Cd₆SeTe₅ (P1), bromine dopant on a selenium site, 1/4 substitution by r²SCAN -> substitutional energy 0.82 eV